{"formula": "ordered Sn0.25Si0.75", "sg": "P-4m2", "case": "-0.8% uniaxial strain parallel to [100]", "xc": "r²SCAN", "length of lattice vector c [Å]": 5.768, "density [g/cm^3]": 3.620, "nearest-neighbor distance averaged over all atoms [Å]": 2.433, "d_min(Si–first shell) [Å]": 2.389, "first-shell Si bond distance (max.) [Å]": 2.561, "average transverse strain [%]": 0.165}